Crystal & Symmetry & System & Method & Remark & Result \\
\hline
Ge4S5Se3 & - & 2D form & MS2 & doubtful & ionization energy 5.66 eV \\
Ga2SbAs & C2/m & - & PET-OMat-S (machine-learned potential) & - & volume 27.3 Å³/atom \\